HSE06 on r2SCAN geometries gives C-doped AlP (F-43m, 7.6×10²⁰ cm⁻³, 3.12% of Al sites substituted) (neutral dopants arranged periodically, fixed undoped r2SCAN cell, without spin-orbit interaction) (remark: not checked against measurements) a carbon character of the conduction band edge of 2.4 % and a difference in conduction band edge energy between spin channels (minority minus majority) of 0.044 eV.